{"formula": "monoclinic HfO2", "sg": "P21/c", "case": "Sc on Hf's site next to Si on Hf's site, charge 0, spin 1/2, about C1 symmetry, nucleus: Sc with 6 O at 2.05 to 2.27 Å, part of the defect, 3.04 Å from the atom with the most spin", "xc": "DFT-HSE06", "remark": "transition-metal guests' couplings missed their lab check; a lower, rearranged state exists", "smallest-magnitude principal value of the ⁴⁵Sc hyperfine tensor [MHz]": -0.36, "scandium-45 principal hyperfine parameter of second-largest magnitude [MHz]": -0.51, "largest-magnitude principal value of the ⁴⁵Sc hyperfine tensor [MHz]": 1.94, "⁴⁵Sc contact hyperfine coupling due to core spin polarization [MHz]": 0.00}
{"formula": "(101) surface of α-cristobalite SiO2 with 4.9 Q³ silanols/nm²", "case": "band of the symmetric C-H stretch of CH3 bonded to N (6 modes per cell) at the reacting site after the step O-H* + Mo(NMe2)4 → O-Mo(NMe2)3* + HNMe2, supercell cross-section 1.6 nm²", "xc": "rev-vdW-DF2", "remark": "not checked against measurements; the product may have lower forms", "per-cell infrared absorption intensity for light polarized normal to the surface [km/mol]": 72}
{"formula": "the reaction MoO2(acac)2(g) + 11/3 O3(g) → Mo(s) + 10 CO(g) + 7 H2O(g)", "case": "acac: acetylacetonate", "xc": "ωB97M-V with measured sublimation enthalpies", "remark": "this method missed its lab check", "reaction enthalpy at 298 K [eV]": -23.10}
{"formula": "SiH2I2 adsorbed on Cl-precovered (9.2 nm⁻²) Si-terminated TaSi2(10-12)", "case": "cell cross-section 1.53 nm^2", "xc": "RPBE//rev-vdW-DF2", "remark": "the same calculation in rev-vdW-DF2 missed its lab check on clean surfaces; the surface itself rearranges; the layer rearranges into a lower form than its reference; it may split as it lands; may include a further rebuilding of the surface; the layer is metastable", "ΔE_ads (negative for stable adsorption) [eV]": 0.18}
{"formula": "ordered Ga0.5Al0.5Sb", "sg": "P-4m2", "case": "Te(Sb), ordered structure, atoms exchanged with the bulk elements", "xc": "r2SCAN+rVV10 with HSE06 band edges", "remark": "not checked against measurements", "formation energy with the Fermi level at midgap [eV]": -0.10, "equilibrium charge state for a mid-gap Fermi level [e]": 1}
{"formula": "amorphous InGaZnO4 quenched at 3 K/ps", "case": "O atom (neighbours Zn at 2.03 Å (which has 5 O), In at 2.11 Å (5 O), In at 2.19 Å (6 O), Zn at 2.21 Å (5 O)), sample 5, generated by quenching, no defect introduced, smeared by 1 eV, energy axis anchored to the peak position measured for ZnO", "xc": "LAK with a full core hole on r2SCAN geometries", "remark": "such values missed their lab check; a learned potential made the glass", "O K-edge absorption onset at a cross section of 0.25 Mb [eV]": 531.19, "absorption-weighted mean photon energy ⟨E⟩ at the O K edge from 528 to 548 eV [eV]": 538.32, "O K-edge NEXAFS peak position (1st of 3) [eV]": 532.7, "energy position of oxygen K-edge XANES peak 2 of 3 [eV]": 535.6, "energy of the 3rd of 3 peaks in the O K-edge XAS spectrum [eV]": 539.5}
{"formula": "bare GaN(10-10)", "case": "band of the umbrella of CH3 bonded to N (mixed with the antisymmetric deformation of CH3 bonded to N; antisymmetric deformation of CH3 bonded to Si; the higher in wavenumber of 2 such; one mode per cell) at the reacting site after the step SiMe3(NMe2) → SiMe3* + NMe2*, 1.0 nm² cell", "xc": "DFT-PBEsol", "remark": "not checked against measurements; the product may have lower forms", "per-cell infrared absorption intensity for light polarized normal to the surface [km/mol]": 0.0}
{"formula": "(-111)-oriented monoclinic ZrO2 with a bare surface", "case": "band of the symmetric C-H stretch of CH3 bonded to Si (3 modes per cell) at the reacting site after the step SiMe3(NMe2) → SiMe3* + NMe2*, supercell cross-section 1.3 nm²", "xc": "r2SCAN+rVV10", "remark": "not checked against measurements; the product may have lower forms", "per-cell infrared absorption intensity for light polarized normal to the surface [km/mol]": 0.6}
{"formula": "reaction CH* → C* + H* on Sc/Si-terminated ScSi(010) (axes c < a < b)", "xc": "RPBE//rev-vdW-DF2", "forward activation barrier from the adsorbed reactant [eV]": 1.29}
{"formula": "a-In-Ga-O (cation ratio In:Ga = 1:5)", "case": "In atom (bonded to 6 O; 3.68 Å from the defect) at an O vacancy holding one H (charge +1; as H on metal; the missing O was bonded to 3 Ga; nearest metals Ga at 1.7 Å, Ga at 2.1 Å, Ga at 2.2 Å, Ga at 3.4 Å and Ga at 3.6 Å)", "xc": "LAK on r2SCAN geometries", "remark": "such values missed their lab check, which had only other elements; a learned potential made the glass; the structure isn't a minimum in HSE06", "C_Q(¹¹⁵In) [MHz]": 91}
{"formula": "the reaction HCOOH* → COOH* + H* on Ru(0001) precovered with 2.0 CH2CHCHCH2 per nm²", "case": "1.02 nm² cell", "xc": "harmonic transition-state theory on r2SCAN+rVV10//rev-vdW-DF2", "remark": "the same calculation in rev-vdW-DF2 missed its lab check on clean surfaces' barriers; any barrier to entering the layer is left out", "log₁₀ of the reaction probability per gas-surface collision at 300 °C, without blocking by the layer": 0.0}
{"formula": "orthorhombic (Pca2_1) ZrO2(001) ferroelectric capacitor with Al(110) electrodes at zero bias", "case": "8 cation planes thick, fcc Al strained to fit the film, abrupt single-domain model, polarization counted from cubic fluorite, polarized from bottom to top, with one O moved from the film's outermost layer into the electrode at the bottom interface, one per 80 Å², neutral cell, planes counted from the interface that the polarization points away from", "xc": "r2SCAN+rVV10", "remark": "not checked against measurements; the electrode is strained by up to 6.5%; an electrode reconstructed", "avg. cation Bader charge, cation plane no. 1 [e]": 2.43, "avg. cation Bader charge, cation plane no. 2 [e]": 2.67, "avg. cation Bader charge, cation plane no. 3 [e]": 2.68, "avg. cation Bader charge, cation plane no. 4 [e]": 2.68, "avg. cation Bader charge, cation plane no. 5 [e]": 2.68, "avg. cation Bader charge, cation plane no. 6 [e]": 2.68}
{"formula": "4H-SiC", "case": "vanadium-for-Si substitution complexed with an interstitial H atom, 4H polytype, charge 0, spin 1, on the quasi-cubic site of Si, about Cs symmetry, nucleus: V with 1 H at 1.74 Å and 5 C at 1.97 to 2.54 Å, part of the defect and with the most spin", "xc": "r2SCAN on HSE06 geometries", "remark": "not checked against measurements", "⁵¹V nuclear quadrupole coupling constant (NQCC) [MHz]": -5.53}
{"formula": "AuAl2", "sg": "Fm-3m", "case": "Cr(Au)", "xc": "RPBE on r2SCAN geometries", "remark": "not checked against measurements", "dissolution energy of Cr with elemental bulk Cr and Au as reference states [eV]": 2.71}
{"formula": "clean (111) surface of palladium", "case": "C atom (bonded to 3 H and Si; one of 3 alike) of intact adsorbed SiMe3(NMe2), adsorbed at a surface density of 0.95 × 10¹⁴ per cm²", "xc": "r2SCAN ΔSCF on r2SCAN+rVV10 geometries", "remark": "not checked against measurements", "core-level C 1s binding-energy shift (relative to C bonded to 3 H and Si in gaseous SiMe3(NMe2), after adding the adsorbate-free surface's work function) [eV]": -0.71, "initial-state term of the carbon 1s core-level shift (CLS) after adding the adsorbate-free surface's work function, taking carbon bonded to 3 H and Si in an isolated (CH₃)₃SiN(CH₃)₂ molecule as zero [eV]": 1.56, "C 1s binding energy shift due to final-state screening (reference: carbon attached to 3 H and one Si in an isolated SiMe3(NMe2) molecule, after addition of the work function of the surface without adsorbate) [eV]": -2.27}
{"formula": "bixbyite Y2O3", "case": "Ge(Y), Y site type: 6 × O at mean 2.28 Å, spin polarization 1 μB at q = -2 and 0 μB at q = -3", "xc": "DFT-r2SCAN", "remark": "the host also self-traps holes; such energies were too low in their lab check", "vertical PL energy, valence band hole captured by the defect at q = -3 [eV]": 3.67}
{"formula": "InP", "case": "Mo(In), M_tot = 2 μ_B at q = +1, M_tot = 1 μ_B at q = 0", "xc": "DFT-HSE06", "remark": "such values missed their lab check", "luminescence band width at 0 K for capture of an electron by the defect with charge +1 [eV]": 0.11, "emission linewidth at 0 K for hole capture by the 0 charge state [eV]": 0.11}
{"formula": "yttrium substituting for hafnium near the interface of amorphous HfO2 on amorphous InGaZn4O7", "case": "within a-HfO2, 0.7 Å beyond interface 1, first shell of 5 O", "xc": "HISS", "remark": "one site in one model; involves a charge at which the stack's own anions bond to each other; the same calculation in HSE06 missed its lab check", "+1/-1 trap level above the valence band edge of amorphous InGaZn4O7 [eV]": 2.17}
{"formula": "6-layer stack of BN in Ab Ca Ab Bc Ca Ab stacking", "case": "registry given bottom first, anions in caps", "xc": "r2SCAN+rVV10", "remark": "not checked against measurements", "contribution of layer 5 from the bottom to the conduction band minimum [%]": 38, "contribution of layer 6 from the bottom to the conduction band minimum [%]": 27}
{"formula": "zircon-type HfSiO4", "case": "Al(Si)", "xc": "DFT-HSE06", "remark": "the carriers may be the host's own; a charge may not be stable; a further charge may be stable; not checked against measurements", "maximum stable charge state [e]": 1}
{"formula": "the reaction Rh(C2H4)2(acac)* → Rh(CH3C(O)CHC(CH2)O)(C2H4)2* + H* on Rh(111) precovered with 11.4 Al per nm²", "case": "1.57 nm² cell, acac: acetylacetonate", "xc": "harmonic transition-state theory on rev-vdW-DF2", "remark": "this method missed its lab check on clean surfaces' barriers; the layer has a lower arrangement that the search missed; the barrier may be far too high, as the path may not begin at the reactant's lowest pose; the surface itself rearranges; the search may have missed a lower arrangement of the layer; may be too fast, as any rise to the separated fragments isn't counted", "log10 γ at 300 °C, γ = reaction probability per gas-surface collision": 0.0}
{"formula": "ZnS with the flat-layer hexagonal structure, held unbuckled", "case": "under no external stress", "xc": "RPA@r2SCAN on r2SCAN+rVV10 geometries", "remark": "not checked against measurements", "energy relative to the wurtzite phase [meV per formula unit]": 323.7}
{"formula": "single-layer SnS-type Si2SSe with upper Si/S and lower Si/Se atoms", "case": "in a form that is relaxed from a start with the two planes slid opposite ways, and the metals close together between the chalcogens, on the polar form's lattice", "xc": "DFT-r2SCAN", "remark": "not checked against measurements; the gap closes away from the polar form, so it's sensitive to the k-mesh; the gap closes, so it's sensitive to the k-mesh", "E_tot w.r.t. the polar form [meV per 4-atom cell]": -381.38}
{"formula": "elementary step H2O(ads) + O(ads) → 2 OH(ads) on Ir(111) precovered with 9.7 O atoms/nm²", "case": "cell cross-section 1.03 nm^2", "xc": "rev-vdW-DF2", "remark": "the layer rearranges into a higher form than its reference, and a lower one may exist; the search may have missed a lower arrangement of the layer", "r(O···H) of the scissile bond in the transition structure [Å]": 1.17, "d_TS(H-O), forming bond [Å]": 1.26, "magnitude of the imaginary vibrational wavenumber at the saddle point, slab kept rigid [cm-1]": 635, "net atomic Bader charges summed over the adsorbate in the transition state [e]": -0.68, "zero-point energy contribution to the forward activation barrier [eV]": -0.11}
{"formula": "bixbyite In2O3", "case": "C(O)–Ti(In) pair, charge +2, spin 1/2, on the In site with 6 O at a mean 2.19 Å, about C1 symmetry, nucleus: In with 5 O at 2.12 to 2.16 Å, 3.46 Å from the atom with the most spin", "xc": "DD-PBE0 on HSE06 geometries", "remark": "the isotropic part lacks core polarization", "Fermi contact hyperfine parameter a of ¹¹⁵In [MHz]": 40.7, "anisotropic ¹¹⁵In hyperfine interaction constant b (A∥ = a + 2b) [MHz]": 3.09}
{"formula": "H2 adsorbed on (100)-oriented, Co/Si-terminated CoSi after prior adsorption of 8.5 Cl atoms per nm²", "case": "cell cross-section 1.17 nm^2", "xc": "rev-vdW-DF2", "remark": "this method missed its lab check on clean surfaces; the surface itself rearranges", "ΔE_ads (negative for stable adsorption) [eV]": -0.11, "adsorption energy difference from the bare surface (positive if weaker) [eV]": 0.55}
{"formula": "corundum (Al2O3)", "case": "C(O)–F(O) pair, charge state +1, total spin 1, approximate point group C1", "xc": "r2SCAN on HSE06 geometries", "remark": "the ground state is unsure", "N↑ − N↓ summed over all Al atoms [electrons]": 0.19, "N↑ − N↓ summed over all C atoms [electrons]": 1.42, "N↑ − N↓ summed over all F atoms [electrons]": 0.00, "N↑ − N↓ summed over all O atoms [electrons]": 0.39}
{"formula": "V_O near an interface of Hf0.5Zr0.5O2/SiO2/Si(001)", "case": "1.1 Å into the amorphous Hf0.5Zr0.5O2 from interface 2, the first interface of SiO2 with Hf0.5Zr0.5O2, at a site bonded to 1 Hf + 2 Zr", "xc": "DFT-r2SCAN", "remark": "one site in one model; a metastable level in HSE06; not converged with the cell's size; a lower structure may be missing; the same calculation in HSE06 missed its lab check", "trap energy E_T − E_V for the +2/+1 transition, referenced to the Si valence band [eV]": 0.57}
{"formula": "ordered Hf0.5Zr0.5O2", "sg": "P-1", "case": "Co(i), ordered structure, atoms exchanged with the bulk elements", "xc": "DFT-HSE06", "remark": "a lower state may be missing; a hybrid suits this metal reservoir poorly; not checked against measurements", "formation energy with the Fermi level at midgap [eV]": 1.14, "equilibrium charge state for a mid-gap Fermi level [e]": 2, "defect formation energy at the valence band maximum (q = +3) [eV]": -5.51, "defect formation energy at the valence band maximum (q = +2) [eV]": -4.31, "defect formation energy at the valence band maximum (q = +1) [eV]": -1.23, "defect formation energy at the valence band maximum (q = 0) [eV]": 3.29}
{"formula": "2×1-reconstructed Si(100) slab with both atoms of every dimer singly H-terminated", "case": "surface Si atom (bonded to H and 2 Si, and to Cl of the adsorbate; 0.1 Å above the adsorbate-free surface's top heavy atom) beside adsorbed atomic Cl, adsorbed at a surface density of 0.85 × 10¹⁴ per cm²", "xc": "HSE06 ΔSCF on r2SCAN+rVV10 geometries", "remark": "its lab check passed, but had no case like this; a bond of the surface opens", "E_B(Si 2p3/2) (adsorbate-free surface E_vac = 0, calibrated to one experimental line) [eV]": 105.13, "ΔE_B(Si 2p3/2) relative to the substrate line [eV]": 1.22}
{"formula": "Nb4N3", "sg": "I4/mmm", "case": "Au diffusion via vacancies, on the Nb sublattice, in a pair with one Nb vacancy", "xc": "DFT-r2SCAN", "Bader charge on Au in the most stable configuration [e]": -0.48, "magnetic moment of the gold atom in the minimum-energy configuration [μ_B]": 0, "defect relaxation volume in the ground state [Å³]": 2.2, "minimum Au-N distance in the ground state [Å]": 2.54, "minimum Au-Nb distance in the ground state [Å]": 2.65}
{"formula": "germanium dangling bond with two Ge neighbors and one O neighbor, near the interface between Ge(001) and Al2O3", "case": "0.9 Å into the Ge from interface 1, the upper (001) face of Ge against Al2O3, total charge 0, reaction: Ge• + HCl → Ge-Cl + H", "xc": "r2SCAN+rVV10", "remark": "one path at one site in one model; the released atom ends up bonded, not free; not checked against measurements", "forward activation energy [eV]": 0.25}